1. Si (space group C2/m), ε_[100] = +3.6%, uniaxial: GFN1-xTB (tight binding) calculated smallest valence-to-conduction band gap at the same k-point 0.461 eV; vs measured: unstrained Si (phase not stated): smallest direct gap = 3.4 eV (4.2 K, at the Γ point)
2. TaW4CN4 (space group P-6m2): PET-OMAD-S (machine-learned potential) bulk elastic modulus 356 GPa